DFT results

[HSE06+D3] C12H12Te4 (C2/m, monoclinic), at 4.5 gigapascals: theoretical minimum direct band gap = 0.771 eV